First-principles data

At the r2SCAN + harmonic transition-state theory level, a dangling bond on a Si atom back-bonded to three Si, near the interface between SiO2 and Si-strained Si0.75Ge0.25(001) (0.8 Å into the Si0.75Ge0.25 from interface 2, total charge -1, reaction: Si-H + H in a bond of the channel → bare Si + H2) (remark: one path at one site in one model; the bonds that change differ from those named; the reactants have a lower arrangement; only H's modes are counted; no tunnelling; the same calculation in HSE06 missed its lab check) shows a forward kinetic isotope effect, k_H/k_D, at 125 °C of 3.4 and a forward kinetic isotope effect, k_H/k_D, at 400 °C of 2.1. At the r2SCAN + harmonic transition-state theory level, a regular O atom near the interface of amorphous SiO2 on amorphous InGaZnO4 (5.6 Å into the amorphous SiO2 from interface 2, total charge +1, reaction: among the atoms of O-H, a step that breaks O-H and forms O-H) (remark: one path at one site in one model; a more direct path may be much lower; only H's modes are counted, with one too many at the saddle; no tunnelling; not checked against measurements) shows a forward kinetic isotope effect, k_H/k_D, at 125 °C of 2.0 and a forward kinetic isotope effect, k_H/k_D, at 400 °C of 1.4. According to r2SCAN + harmonic transition-state theory, a-Al2O3/a-InGaZn4O7 interface with a nearby oxygen vacancy (2.6 Å into the amorphous InGaZn4O7 from interface 2, total charge 0, reaction: the O vacancy + H2 → 2 H on its cations) (remark: one path at one site in one model; the start differs between HSE06 and r2SCAN; only H's modes are counted; no tunnelling; not checked against measurements) has a forward kinetic isotope effect, k_H/k_D, at 125 °C of 4.1 and a forward kinetic isotope effect, k_H/k_D, at 400 °C of 2.6. At the r2SCAN+rVV10 + harmonic transition-state theory level, an S vacancy near the interface of amorphous Al2O3 on monolayer MoS2 (1.5 Å into the monolayer MoS2 from interface 1, total charge +1, reaction: H in the S vacancy → the vacancy + H on a nearby anion) (remark: one path at one site in one model; only H's modes are counted; no tunnelling; not checked against measurements) shows a forward kinetic isotope effect, k_H/k_D, at 125 °C of 1.0, a forward kinetic isotope effect, k_H/k_D, at 400 °C of 1.2, a reverse H/D kinetic isotope effect at 125 °C of 3.4 and a reverse H/D kinetic isotope effect at 400 °C of 2.2.